First-principles data

When a (100) slab of tetragonal Ca2AgGa7 (P-4m2) is calculated with DFT-r2SCAN, the specific surface energy is 0.9 J/m^2.
We ran DFT-r2SCAN on the (0001) surface of rhombohedral PbNb2O6 (R3m) (remark: may be polar) and found that its specific surface energy is 0.9 J/m^2.